At the one-shot HSE06 on r2SCAN+rVV10 orbitals and geometries level, an isolated slab with 8 metal-atom layers built from bulk ferroelectric Pca21 ZrO₂ in the (101) orientation (polar c direction, ε∥ = +1.5% (biaxial), each 38 Å² cell carrying 1 extra OH⁻ on its positive surface and 1 extra H⁺ on its negative surface) (remark: not checked against measurements) shows a surface energy (mean of both faces, relative to the equally strained crystal and free H2O at 0 K) of 1.12 J/m2, an energy relative to the bulk monoclinic (P21/c) phase without strain and free H2O at 0 K of 416.3 meV per cation, an energy of the equally strained crystal that it was cut from relative to the bulk monoclinic (P21/c) phase without strain of 81.5 meV per cation and an energy change from the bare film (per pair of charges put on the faces, taking up H2O, negative if favorable) of -2.794 eV.